DFT results

## a-HfO₂ (6.7 F/nm²), surface F atom (bonded to Hf, and to Zr of the adsorbate; 0.8 Å below the adsorbate-free surface's top heavy atom; one of 2 alike) beside intact adsorbed ZrCl4, 0.84 nm⁻² coverage
r2SCAN on r2SCAN+rVV10 geometries results
remark: one small patch, and a learned potential made the glass; the surface is metastable, as it has a lower form; a bond of the surface opens
Bader effective charge of fluorine in the ground state: -0.74 e
Bader charge on core-ionised F, counting the hole's positive charge: -0.01 e

## amorphous Al2O3 between TaN(001) electrodes with 4.8 more O per nm², added F atom (bonded to 1 Al at 1.71 Å and 1 Ta at 2.18 Å with an angle of 141°; 2.0 Å into the amorphous Al2O3 from the electrode's outer plane) at interstitial F (2.0 Å into the amorphous Al2O3 from the electrode's outer plane) in a stack
DFT (r2SCAN) results
remark: one small model of the interface; the stack has a lower, rebuilt form
Bader atomic charge Q_B(F) in the electronic ground state: -0.87 e
occupancy gain of the atom carrying the core hole (states within about ±1 eV of E_F): 0.00

## TiTaN₂ in I4₁/amd, migration of the fluorine interstitial, at the highest saddle for diffusion within the (001) plane, F next to 1 Ti and 1 Ta and 2 N, host N displaced off the lattice sites
DFT (r2SCAN) results
remark: the real crystal is probably full of vacancies, unlike this ideal one
F Bader charge: -0.79 e
fluorine atomic volume V from Bader partitioning: 7.7 Å³

## bare W(110), F atom (bonded to H, and to W of the surface) of intact adsorbed HF, coverage 0.88 per nm²
r2SCAN on r2SCAN+rVV10 geometries results
remark: at best metastable, as a reacted form is lower
Bader effective charge of fluorine in the ground state: -0.84 e
Bader charge on core-ionised F, counting the hole's positive charge: -0.21 e
Bader electrons gained by the adsorbate upon core-hole creation (overestimates the charge transfer): 0.61

## hydroxylated hexagonal La₂O₃(0001) (10.0 OH/nm²), F atom (in F5W; bonded to W; F-W 1.87 Å) of the adsorbed product of the step O-H* + WF6 → O-WF5* + HF, 0.83 nm⁻² coverage
r2SCAN on r2SCAN+rVV10 geometries results
remark: one of several forms of this termination; the surface is metastable, as it has a lower form; the product may have lower forms; a little less sure, as it converged slowly
Bader charge on core-ionised F, counting the hole's positive charge: 0.05 e
Bader electrons gained by the adsorbate upon core-hole creation (overestimates the charge transfer): 0.35

## clean MgO(100) surface, F atom (bonded to Mo, and to Mg of the surface; one of 4 alike) of intact adsorbed MoF6, 0.71 nm⁻² coverage
r2SCAN on r2SCAN+rVV10 geometries results
remark: a bond of the surface opens
Bader effective charge of fluorine in the ground state: -0.66 e

## excess fluorine atom in a-Ti₄₂Si₈N₅₀, in one cell, at the most stable site, with nearby atoms Si 1.69, Ti 2.29, N 2.55 Å away
DFT (r2SCAN) results
remark: a most stable site has a host atom moved to another place, and a lower one may have been missed; a learned potential made the glass
net Bader charge of the fluorine atom: -0.90 e
approximate partial volume of F: 4.1 Å³
ΔM_cell on adding F: 0.46 μ_B
max. host atom displacement (Ti moves most): 2.52 Å

## excess fluorine atom in a-W₂C, saddle point that sets the percolation threshold energy in one cell, nearby W at 1.98, 2.07 and 2.11 Å
DFT (r2SCAN) results
remark: a learned potential made the glass
net Bader charge of the fluorine atom: -0.81 e
approximate partial volume of F: 12.5 Å³
max. host atom displacement (W moves most): 0.51 Å

## Hf in P6₃/mmc, interstitial fluorine atom (Fᵢ), F at its preferred site, with 6 Hf in its coordination shell
DFT (r2SCAN) results
F Bader charge: -0.91 e
fluorine atomic volume V from Bader partitioning: 9.0 Å³

## clean Cu₂O(111) surface, F atom (bonded to 2 Cu of the surface) of reacted NF3 (split into NO (with O from the slab, with no bond to the surface) and 3 × F (on Cu)), 0.81 nm⁻² coverage
r2SCAN on r2SCAN+rVV10 geometries results
remark: another termination may be more stable; the surface is metastable, as it has a lower form; includes a rearrangement of the slab; other products may be lower; less sure, as electrons probably drifted into a level that the hole pulls down
Bader charge on core-ionised F, counting the hole's positive charge: -0.04 e
Bader electrons gained by the adsorbate upon core-hole creation (overestimates the charge transfer): 0.41

## adsorbate-free Y₂O₃(111) in the bixbyite structure, F atom (in F5Mo; bonded to Mo; F-Mo 1.84 Å; one of 3 alike) of reacted MoF6 (split into F5Mo (on O and Y) and F (on Y)), 0.52 nm⁻² coverage
r2SCAN on r2SCAN+rVV10 geometries results
remark: other products may be lower
Bader effective charge of fluorine in the ground state: -0.56 e
difference between the highest and lowest initial-state F 1s shifts of like atoms: 0.42 eV

## Ge(100)-(2×1), with one H on each dimer atom, F atom (in ClFH; bonded to Cl) of reacted ClF3 (split into ClF (on H) and 2 × F (on Ge)), coverage 0.78 per nm²
r2SCAN on r2SCAN+rVV10 geometries results
remark: other products may be lower; less sure, as electrons probably drifted into a level that the hole pulls down
Bader charge on core-ionised F, counting the hole's positive charge: 0.05 e
Bader electrons gained by the adsorbate upon core-hole creation (overestimates the charge transfer): 0.46

## clean α-Al₂O₃(0001) surface, F atom (bonded to C) of intact adsorbed CH2F2, 0.73 nm⁻² coverage
r2SCAN on r2SCAN+rVV10 geometries results
Bader effective charge of fluorine in the ground state: -0.66 e
Bader charge on core-ionised F, counting the hole's positive charge: 0.09 e
Bader electrons gained by the adsorbate upon core-hole creation (overestimates the charge transfer): 0.13

## Ru(0001) with a quarter monolayer of atomic oxygen adsorbed at hcp hollows in a (2×2) arrangement, F atom (bonded to C; one of 3 alike) of intact adsorbed CF3, 0.99 nm⁻² coverage
r2SCAN on r2SCAN+rVV10 geometries results
Bader effective charge of fluorine in the ground state: -0.68 e
Bader charge on core-ionised F, counting the hole's positive charge: 0.03 e
Bader electrons gained by the adsorbate upon core-hole creation (overestimates the charge transfer): 0.41

## excess fluorine atom in a-Al₆₀Ti₄₀, 2.05, 2.05, 2.11 and 2.14 Å from four nearby titanium atoms, at one cell's lowest-energy site
DFT (r2SCAN) results
remark: a learned potential made the glass
net Bader charge of the fluorine atom: -0.88 e
approximate partial volume of F: 8.7 Å³
ΔM_cell on adding F: 0.37 μ_B
max. host atom displacement (Al moves most): 0.51 Å

## fluorinated ZnO(10-10) surface of wurtzite, 11.9 F per nm², F atom (in F5Mo; bonded to Mo; one of 3 alike) of reacted MoF6 (split into F5MoO (with O from the slab, on Zn) and F (on Zn)), 0.75 nm⁻² coverage
r2SCAN on r2SCAN+rVV10 geometries results
remark: the surface is metastable, as it has a lower form; other products may be lower; less sure, as electrons probably drifted into a level that the hole pulls down
Bader charge on core-ionised F, counting the hole's positive charge: 0.07 e
Bader electrons gained by the adsorbate upon core-hole creation (overestimates the charge transfer): 0.33

## amorphous InGaZnO4 with 6.9 OH per nm², F atom (in F4Mo; bonded to Mo) of the adsorbed product of the step O-H* + O-MoF5* → (O)2MoF4* + HF (earlier: MoF6 binds at O-H and loses F as HF), coverage 0.86 per nm²
r2SCAN on r2SCAN+rVV10 geometries results
remark: one small patch, and a learned potential made the glass; the surface is metastable, as it has a lower form; the product may have lower forms
Bader effective charge of fluorine in the ground state: -0.61 e
Bader charge on core-ionised F, counting the hole's positive charge: 0.03 e
Bader electrons gained by the adsorbate upon core-hole creation (overestimates the charge transfer): 0.33